{"formula": "lithium fluorosulfonate (LiSO3F)", "sg": "C2/m", "case": "Ni substitutional on Li (Ni_Li), 1 out of 8", "xc": "rVV10", "net spin moment of the cell [μB]": 1, "largest spin moment on one atom [μB]": 0.914}
{"formula": "AlInCaF6", "sg": "P312", "case": "Cu substitutional on Ca (Cu_Ca), 1 out of 6", "xc": "DFT (PBEsol)", "net spin moment of the cell [μB]": 1, "largest spin moment on one atom [μB]": 0.685}
{"formula": "α-magnesium sesquicarbide", "case": "Fe substitutional on Mg (Fe_Mg), 1 out of 16", "xc": "DD-r2SCANH", "net spin moment of the cell [μB]": 4, "largest spin moment on one atom [μB]": 3.538}
{"formula": "Bi2MgTe4", "sg": "R-3m", "case": "neutral missing Bi atom (V_Bi), 28 atoms/cell", "xc": "r2SCAN+D3(BJ)-ATM", "remark": "doubtful: the moment doesn't fit the electron count, so bands are partly filled on this k-mesh", "net spin moment of the cell [μB]": 2.379, "largest spin moment on one atom [μB]": 0.412}